Q: What does DFT-r2SCAN give for substitutional Zr on an Al site near the amorphous ZrO2/amorphous Al2O3 interface (2.0 Å into the amorphous Al2O3 from interface 1, at a site bonded to 5 O) (remark: one site in one model; shallow levels aren't counted)?
A: The most stable charge state over the full E_F range of the a-ZrO2 bandgap is 1 e.

Q: What does HSE06-D3(BJ)//r2SCAN+rVV10 give for the etch step (*O)2SiCl2 + HCl(g) → (*O)SiCl3 + *OH (HCl breaking the Si-O back bond; once the site has reacted with 1 HCl) on α-cristobalite SiO2(101) with 4.9 single silanols per nm² (1.63 nm² cell)?
A: The calculated HOMO–LUMO gap of the thin slab before the step, including surface states is 7.56 eV, the highest occupied orbital energy of the initial slab on the absolute vacuum scale is -8.98 eV, the pre-reaction lowest unoccupied energy level of the slab with respect to vacuum is -1.42 eV, the calculated band gap of the thin slab at the transition state, including surface states is 6.18 eV and the calculated E_gap (thin slab, incl. surface states, products adsorbed) is 7.53 eV.

Task: estimate the HSE06 on r2SCAN+rVV10 geometries result for the polar Pca2₁ phase of Hf0.5Zr0.5O2 with 12.5 cat.% Sc and compensating vacancies on 3.12% of O sites ((111) film at 0% biaxial strain, one quasi-random Hf14Zr14Sc4O62 cell, uniform polarization reversal through the tetragonal structure).
Answer: calculated electronic band gap (at the transition state) 5.45 eV

Task: estimate the HISS result for Cl in an interstitial position complexed with Ge at a substitutional site in diamond cubic Si (net spin 0 μB at charge +1 and 1 μB at charge 0) (remark: the pair isn't bound at some charges; such values missed their lab check).
Answer: vertical defect-to-conduction-band transition energy, initial charge 0 0.30 eV and vertical transition energy for radiative hole capture, initial charge state 0 1.12 eV

Task: estimate the DFT-HSE06 result for Au on Ga's site in InGaZnO4 (P2/m) (Ga and Zn ordered in rows, charge -1, spin 1/2, about Cs symmetry, nucleus: In with 6 O at 2.15 to 2.22 Å, 3.64 Å from the atom with the most spin, mean of 2 alike) (remark: the isotropic part lacks core polarization).
Answer: ¹¹⁵In isotropic hyperfine constant -4.32 MHz and anisotropic ¹¹⁵In hyperfine interaction constant b (A∥ = a + 2b) 0.59 MHz

Q: What does CCSD(T) with measured sublimation enthalpies and rev-vdW-DF2's formation energy of the solid give for the reaction Mo(C6H6)2(g) + 8 SiHCl3(g) → MoSi2(s) + 2 C6H6(g) + 6 SiCl4(g) + 4 H2(g), per Mo(C6H6)2 consumed?
A: The ΔH_298K for the reaction is -3.31 eV.

Q: What does RPBE//rev-vdW-DF2 give for SiH3N(CH3)2 on Cl-precovered (7.2 Cl/nm²) Ru/Si-terminated CsCl-type RuSi(110) (0.97 nm² cell) (remark: the same calculation in rev-vdW-DF2 missed its lab check on clean surfaces; the surface itself rearranges; the layer rearranges into a higher form than its reference, and a lower one may exist; it may split as it lands)?
A: The coverage-induced change in adsorption energy from the clean surface (positive if weaker) is 1.15 eV.

Q: What does r2SCAN+rVV10 give for ZrS2 (P-3m1) (1T polytype, in shear on (0001) along [-1100], other stresses relaxed) (remark: the indices depend on the axes' setting, which may be turned 180° about c from the usual one)?
A: The Zr-S bond length (most elongated bond of this type) under a shear strain of 14% is 2.567 Å and the Zr-S bond length (most elongated bond of this type) under a shear strain of 17.5% is 2.567 Å.

Task: estimate the DFT-HSE06 result for an Os atom occupying a Hf lattice site in baddeleyite-type HfO2 (charge +1, spin 3/2, about C1 symmetry, nucleus: O with 1 Os at 2.05 Å and 3 Hf at 2.18 to 2.33 Å, 2.05 Å from the atom with the most spin).
Answer: principal component of A(¹⁷O) with the smallest absolute value 1.63 MHz, ¹⁷O principal hyperfine coupling constant (middle by magnitude) -5.53 MHz, oxygen-17 hyperfine interaction tensor eigenvalue farthest from zero -8.17 MHz and core contribution to the ¹⁷O Fermi contact term 3.00 MHz

Q: What does r2SCAN ΔSCF on r2SCAN+rVV10 geometries give for a surface O atom (bonded to H and Zn, and to Cl of the adsorbate; 0.6 Å above the adsorbate-free surface's top heavy atom) beside intact adsorbed Cl2 on hydroxylated wurtzite ZnO(0001), with 5.6 bridging OH per nm² (coverage 0.92 per nm²) (remark: its lab check passed, but had no case like this; the slab has an unscreened polarization field; partly dissociated, with a bond stretched by over 18%; the slab's own field lowers the top's lines by roughly 0.2 eV against the substrate's; at best metastable, as a reacted form is lower; a bond of the surface opens; less sure, as electrons probably drifted into a level that the hole pulls down)?
A: The O 1s binding energy (referenced to the vacuum level of the adsorbate-free surface, calibrated to one measured line) is 535.63 eV and the O 1s binding energy shift relative to the substrate peak is 2.36 eV.

Q: What does ωB97X-D3(BJ) give for the pre-reaction complex of the gas-phase insertion RhCl(PF3)2 + SiCl2 → Rh(SiCl3)(PF3)2 (singlet)?
A: The Rh-Cl internuclear distance for the bond broken in going from reactants to products is 2.41 Å, the MBO of the Rh–Cl bond that breaks in the reaction is 0.49, the rhodium–silicon distance for the bond that the reaction forms is 3.18 Å, the MBO(Rh–Si) for the bond formed during the reaction is 0.04, the silicon–chlorine distance for the bond that the reaction forms is 2.31 Å and the MBO(Si–Cl) for the bond formed during the reaction is 0.70.

Task: estimate the PBEsol ΔSCF on r2SCAN+rVV10 geometries result for a Cl atom (bonded to Nb; Cl-Nb 2.34 Å) of intact adsorbed NbCl5 on Ir(111) with a quarter monolayer of O adsorbed at fcc hollows in a (2×2) pattern (coverage 0.98 per nm²) (remark: its lab check passed, but had no case like this; partly dissociated, with a bond stretched by over 18%; at best metastable, as a reacted form is lower; a bond of the surface opens).
Answer: Cl 2p3/2 BE (vs. E_F, one-point calibration to experiment) 197.41 eV